Computed values

PbHgS2 (space group R3m), (11-20) surface, 4.1 Å film | MACE-MPA-0 (machine-learned potential) | γ_surf 0.1 J/m²